## La3YSb4 [Cmmm]
MACE-MPA-0 (machine-learned potential) results
formation energy: -1.24 eV atom⁻¹

## ordered Cd0.75Zn0.25Se [R3m]
HSEsol results
remark: without LO-TO splitting
highest phonon wavenumber at q = 0 (without LO–TO splitting): 229 cm-1

## InGaPAs [P3m1]
hybrid DFT (HSE06) results
computed min. direct gap: 1.107 eV

## LiYRhAs [F-43m]
DFT (PBEsol) results
lowest q = 0 optical phonon frequency ν_opt (minus sign if imaginary): 134.2 cm-1

## KRhSe2 [P-3m1]
DFT (r2SCAN) results
m_h* (harmonic average over directions): 1.422 m0

## Ni3N [P-6m2]
DFT (r2SCAN) results
formation energy: 0.24 eV atom⁻¹
experimental value: Ni3N (P6322): formation enthalpy 0.85 kJ/mol (298 K)

## BeS2 [Pa-3]
N12 results
lowest q = 0 optical phonon frequency ν_opt (minus sign if imaginary): 207.4 cm-1
one-third of the trace of the high-frequency dielectric tensor: 8.520
polarization-averaged long-wavelength refractive index: 2.919
birefringence (n_e − n_o): 0.000

## GaAl2As2Sb [I-4m2]
DFT (LDA) results
atomic volume: 24.2 Å³/atom

## Ta4AuC2S [P-6m2]
DFT (LDA) results
atomic volume: 13.7 Å³/atom

## MgHgZn2S4 [P3m1]
hybrid DFT (HSE06) results
computed min. direct gap: 2.029 eV

## Zn2TiO4 [Fd-3m], in the Zn2HfO4 lattice
hybrid DFT (HSE06) results
computed min. direct gap: 4.856 eV
experimental value: unstrained Zn2TiO4 (cubic inverse spinel, Fd-3m): optical gap 3.56 eV (direct Tauc plot, phase assigned within multiphase powder, diffuse reflectance Tauc plot)

## MgInCu4 [F-43m]
HISS results
computed energy band gap: 0.00 eV

## MgLaSn [I4/mmm]
SevenNet-0 (machine-learned potential) results
VRH shear modulus G: 16.47 GPa
modulus of elasticity (Hill average): 44.33 GPa
single-crystal elastic constant C11: 72.98 GPa
single-crystal elastic constant C12: 44.52 GPa
single-crystal elastic constant C13: 32.30 GPa
single-crystal elastic constant C33: 69.50 GPa

## antiperovskite Sr3SnO
DFT (LDA) results
formation energy: -1.72 eV atom⁻¹

## HfPt2In [P4/mmm]
DFT (LDA) results
atomic volume: 17.6 Å³/atom

## MgHg3S2Te2 [R3m], +1% biaxial strain parallel to (0001)
DFT (PBEsol) results
atomic volume: 29.8 Å³/atom

## RbPCl3F [P1]
DFT (r2SCAN) results
atomic volume: 28.9 Å³/atom

## Zr4Mo [I4/m]
PET-OMAD-S (machine-learned potential) results
single-crystal elastic constant C44: 29.05 GPa
Poisson's ratio (Hill): 0.362
polycrystalline longitudinal sound velocity: 4.145 km/s
shear sound speed (polycrystalline): 1.928 km/s
Debye temperature (elastic): 235.7 K

## CsMgTlF4 [I4mm]
r2SCAN+D3(BJ) results
static dielectric constant ε_0: 15.6

## Y2NiPtC [P4/mmm]
optB86b-vdW results
atomic volume: 17.5 Å³/atom

## W2SnSe4STe [Cm]
DFT (LDA) results
remark: doubtful: it includes the strain energy of another functional's geometry
formation energy: -0.32 eV atom⁻¹

## La2CaAl [P4/mmm]
hybrid DFT (HSE06) results
density of electronic states g(E) within roughly 0.2 eV on either side of the Fermi level: 1.006 states/eV per atom
average Fermi velocity: 2.392 10⁵ m/s

## AuCuGa2Te2Se2 [C2]
HISS results
conduction-band effective mass: 0.09 m0

## K2CdF6 [Fm-3m], on the lattice of Rb2CdF6
DFT (PBEsol) results
lowest q = 0 optical phonon frequency ν_opt (minus sign if imaginary): -52.14 cm-1

## BeOsGe [I4mm], in the BeOsSi lattice
DFT (r2SCAN) results
mean nearest-neighbour distance: 2.433 Å
avg. NN distance at the Ge site (10 neighbors): 2.487 Å

## Pt3Cu [P4/mmm]
DFT (r2SCAN) results
resistivity–mean free path product in the basal plane: 4.762 10⁻¹⁶ Ω m²
ρλ along the c-axis: 6.375 10⁻¹⁶ Ω m²

## Co3NiTe8 [R-3]
DFT (r2SCAN) results
density of electronic states g(E) within roughly 0.4 eV on either side of the Fermi level: 0.655 states/eV per atom
excess enthalpy over a mechanical mixture of Pa-3 NiTe2 and Pa-3 CoTe2: -2.988 meV/atom

## La6MnZnN2 [I4/mmm]
PBEsol+SOC results
density of electronic states g(E) within roughly 0.2 eV on either side of the Fermi level: 0.958 states/eV per atom
maximum atom-resolved spin moment: 3.516 Bohr magnetons
max. abs. orbital moment on a single atom: 0.012 Bohr magnetons

## GeSi6C [P-42m]
rMGGAC results
density of electronic states g(E) within roughly 0.2 eV on either side of the Fermi level: 0.012 states/eV per atom

## MnCoNiCd [F-43m]
LDA+SOC results
density of electronic states g(E) within roughly 0.2 eV on either side of the Fermi level: 0.856 states/eV per atom
maximum atom-resolved spin moment: 3.085 Bohr magnetons
max. abs. orbital moment on a single atom: 0.031 Bohr magnetons

## AuAgSn [P4/nmm]
vdW-DF-C09 results
formation energy: -0.09 eV atom⁻¹

## SrCaPBr [R3m], in the SrCaAsBr lattice
mBEEF results
computed min. direct gap: 2.552 eV